Computed values

| Formula | Symmetry | Case | Method | Remark | Result | expt. |
|---|---|---|---|---|---|---|
| HfZr3Se4S4 | C2 | - | PBE | doubtful: it includes the strain energy of another functional's geometry | energy of mixing from HfZr3S8 and HfZr3Se8 in the C222 structure 16.30 meV/atom | - |
| monoclinic TaWTiC₃ | Pm | neutral vacancy on the Ta sublattice (VTa) (site 1 of 2), relative to the pure elements, supercell of 24 atoms | MS2 | doubtful: it includes the strain energy of another functional's geometry | defect formation energy 4.43 eV | - |
| monoclinic zirconium orthogermanate | C2/m | (1 0 0)-oriented surface, 11.2 Å thin film | PBEsol | - | mean distance to the nearest neighbour 1.860 Å; distance between the film's outermost nuclei 9.622 Å; shortest distance between two atoms 1.743 Å | - |
| bcc elemental iron | Im-3m | neutral vacancy (VFe), relative to the pure elements, supercell of 32 atoms | MEAM (force field) | - | defect formation energy 1.85 eV | Fe (bcc, Im-3m): vacancy formation energy 1.54 eV (paramagnetic) |